Formula; Symmetry; Theory; Remark; Magnetic moment per atom [μB/atom]
GaPO4; #82; r2SCAN+rVV10; -; 0.00
PbFCl-type CaHCl; #129; DFT (r2SCAN); -; 0.00
Li8BaCd; #166; DFT (r2SCAN); -; 0.00
Ga3AsS2; #156; DFT (r2SCAN); -; 0.00
Li2PtN; #191; r2SCAN+rVV10; -; 0.00
RaSrMg2S4; #8; r2SCAN+rVV10; -; 0.00
CsBiF4; #4; rev-vdW-DF2; -; 0.00
Li2Si3O7; #39; r2SCAN+rVV10; -; 0.00
KAsS2; #9; rev-vdW-DF2; -; 0.00
Hg(OH)F; #19; DFT (r2SCAN); -; 0.00
Y2Ti2O7; #4; PBE0; -; 0.00
CaZn(SeCN)4; #82; DFT (r2SCAN); -; 0.00
PaRuB2; #62; DFT (r2SCAN); the magnetic order is undecided; 0.12
K2Cd2Si2O7; #162; DFT (r2SCAN); -; 0.00
TiAsTe; Immm; rev-vdW-DF2; -; 0.00
TlNbOF4; Ama2; r2SCAN+rVV10; -; 0.00